{"compound": "I₂SZr₂", "space_group": "P3̄m1", "method": "the learned potential PET-MAD", "height above the crystal of the lowest other structure found, in a learned potential at its own relaxed structures [meV per atom]": 0.0}